Computed values

HSE06@PBE gives silicon(IV) oxide (SiO2) (space group #33) a calculated band gap of 7.44 eV. In the lab, SiO2 (phase not stated) shows a band gap of 9.0 eV (indirect).

CHGNet 0.3.0 (machine-learned potential) predicts that CdZnTe2 (space group P3m1) (+0.75% biaxial strain in the (0001) plane) (remark: without LO-TO splitting) has a maximum zone-center phonon frequency (no LO-TO splitting) of 123 cm^-1.

PBEsol predicts that MnCoAgSn (space group F-43m) (+0.8% uniaxial strain along [111]) has a DOS near EF (about ±0.2 eV) of 0.810 states/eV per atom, an average Fermi velocity of 3.663 10⁵ m/s, a degree of spin polarisation around EF of -38.22 % and a maximum atom-resolved spin moment of 3.448 μ_B.

PBE predicts that Li2TaNbO6 (space group #5) (biaxially strained by -3% in the (001) plane) has a calculated min. direct gap of 3.707 eV.